Calculations on the reaction O-H* + SiHCl3 → O-SiHCl2* + HCl on a-SiO₂ with a surface OH coverage of 4.1 per nm² (1.45 nm² surface unit cell) with r2SCAN+rVV10 (remark: one patch of a glass that a learned potential made; the reference surface relaxed to a lower form; the slab has a lower form) yield a r(Si–O) for the bond formed, product structure of 1.60 Å.